DFT results

Crystal  Symmetry  System  Theory  Remark  Electron effective mass m* [m0]
GeSSe  -  sheet  r²SCAN  doubtful  0.26
β-zinc pyrovanadate  C2/m, #12  -  PBE  doubtful  1.37
sulvanite-type Cu3TaSe4  P-43m  +0.8% uniaxial strain along [111]  r2SCAN+D3(BJ)  -  1.04
BaSrHfPbO6  Pmm2  -  r²SCAN  doubtful  0.30
InGa6AlN8  Cm  +3% uniaxial strain along [100]  PBEsol+D3(BJ)  -  0.15
cubic perovskite CaHfO3  Pm-3m  -  PBE  -  0.52
tin nitride  I-43d, #220  -  TPSS  -  0.11
Hf₂SiN₄  Cc, #9  -  PBE  -  1.48
Ba₃CaBr₈ (barium calcium bromide)  Pm-3m, #221  -  PBE  -  0.48
InGaAl₂N₄ (indium gallium aluminum nitride)  P-6m2, #187  at 6 gigapascals  LDA  -  0.19
rhombohedral aluminum carbide  -  biaxially strained by +2.4% in the (11-20) plane  PBE  doubtful  0.35
Ca₆As₂Cl₃Br₃  Pmmm, #47  -  PBEsol  -  0.37